Computed values

RhNb in P4/mmm, no. 123 by r2SCAN+rVV10 -> mean density of states in a window of roughly ±0.2 eV centred on EF 0.786 states/eV per atom, mean magnitude of the group velocity on the Fermi surface 6.303 10⁵ m/s
MoNbN2 in P-6m2, no. 187, (11-20) facet, 7.2 Å film by PBEsol -> mean density of states in a window of roughly ±0.2 eV centred on EF 0.498 states/eV per atom
ZrTe2 in P-3m1, no. 164, ultrathin sheet, 3 layers by LDA -> mean density of states in a window of roughly ±0.2 eV centred on EF 0.334 states/eV per atom
rock-salt ScP, (001) facet, 10.6 Å film by PBEsol -> mean density of states in a window of roughly ±0.2 eV centred on EF 0.142 states/eV per atom
rock-salt ZrN in Fm-3m, no. 225, (110) facet, 9.8 Å film by LDA+SOC -> mean density of states in a window of roughly ±0.2 eV centred on EF 0.370 states/eV per atom
NiTiGe2 in Pmn2_1, no. 31, (110) facet, 9.8 Å film by PBEsol -> mean density of states in a window of roughly ±0.2 eV centred on EF 0.653 states/eV per atom
TlAuSe2 in I-4m2, no. 119 by r2SCAN+rVV10 -> mean density of states in a window of roughly ±0.2 eV centred on EF 0.730 states/eV per atom, mean magnitude of the group velocity on the Fermi surface 3.982 10⁵ m/s
alpha-WSi2, (001) facet, 15.7 Å film by PW91 -> mean density of states in a window of roughly ±0.2 eV centred on EF 0.354 states/eV per atom
CoCuAl2 in Pmn21 by PBE -> mean density of states in a window of roughly ±0.2 eV centred on EF 0.466 states/eV per atom
Cr2Ti3N5 in C2/m, no. 12 by PBEsol -> mean density of states in a window of roughly ±0.2 eV centred on EF 0.314 states/eV per atom, spin polarization near the Fermi level -44.72 %, maximum site-projected spin moment 1.781 Bohr magnetons
ZrTa2Si6 in C222, (001) surface, 13.4 Å film by r2SCAN -> mean density of states in a window of roughly ±0.2 eV centred on EF 0.382 states/eV per atom
Ga3Ti in Pm-3m, no. 221, (111) facet, 9.1 Å film by PBEsol -> mean density of states in a window of roughly ±0.2 eV centred on EF 0.372 states/eV per atom
WGe2 in I4/mmm, no. 139, (001) facet, 8.3 Å film by PBEsol -> mean density of states in a window of roughly ±0.2 eV centred on EF 0.665 states/eV per atom
FeB-type HfSi by PW91 -> mean density of states in a window of roughly ±0.2 eV centred on EF 0.215 states/eV per atom
NiZrGe2 in Pmn2_1, no. 31, (100) facet, 3.9 Å film by PBE -> mean density of states in a window of roughly ±0.2 eV centred on EF 0.626 states/eV per atom
Co2Ir in P-3m1, no. 164, (11-20) facet, 5.3 Å film by r2SCAN -> mean density of states in a window of roughly ±0.2 eV centred on EF 0.891 states/eV per atom, spin polarization near the Fermi level -46.24 %, maximum site-projected spin moment 2.093 Bohr magnetons
2H-TaS2 by PBE+D3(BJ) -> mean density of states in a window of roughly ±0.2 eV centred on EF 0.740 states/eV per atom
Cu, (110) facet, 9.0 Å film by PBEsol -> mean density of states in a window of roughly ±0.2 eV centred on EF 0.352 states/eV per atom
Mo2WNb2 in C2/m, no. 12, (110) facet, 12.7 Å film by PBEsol -> mean density of states in a window of roughly ±0.2 eV centred on EF 0.779 states/eV per atom
Ru2WZr3Si3 in Amm2, no. 38, (010) facet, 17.8 Å film by PBE -> mean density of states in a window of roughly ±0.2 eV centred on EF 0.543 states/eV per atom
SnPd, (100)-oriented slab, about 9 Å thick, with Bi for the outermost Sn by PW91 -> mean density of states in a window of roughly ±0.2 eV centred on EF 0.544 states/eV per atom
4H-Ag in P63/mmc, (10-10) surface, 9.9 Å film by SCC-DFTB (tight binding) -> mean density of states in a window of roughly ±0.2 eV centred on EF 0.358 states/eV per atom
CrWSi4 in C2/m, no. 12 by PBE -> mean density of states in a window of roughly ±0.2 eV centred on EF 0.123 states/eV per atom
CuPt in P4mm, no. 99, (110) facet, 3.9 Å film by PBE (remark: doubtful) -> mean density of states in a window of roughly ±0.2 eV centred on EF 0.966 states/eV per atom